DFT results

Task: estimate the rev-vdW-DF2 result for a freestanding sheet of TaS2 (2L, parallel, top-layer S over bottom-layer Ta).
Answer: work function Φ 6.13 eV